r²SCAN gives a regular Si-Si bond near the interface of SiO2 on relaxed Si0.75Ge0.25(001) (1.3 Å into the Si0.75Ge0.25 from interface 2, at a site bonded to 2 O + 2 Si) (remark: one site in one model; shallow levels aren't counted) a sole stable charge state within the Si0.75Ge0.25 band gap of 0.00 e.

r2SCAN+rVV10 gives a surface O atom (bonded to H and Ge, and to In of the adsorbate; 1.1 Å below the adsorbate-free surface's top heavy atom) beside reacted InMe3 (split into C2H6In (on O) and CH3 (on Ge)) on Ge(100)-(2×1) with one OH and one H coadsorbed on each dimer in a non-alternating arrangement along the row (areal coverage of 0.78 per square nanometer) (remark: other products may be lower) an O-H bond distance of 0.96 Å, an O-Ge bond distance of 2.12 Å and a distance from surface O to the bonded In atom of the adsorbate of 2.15 Å.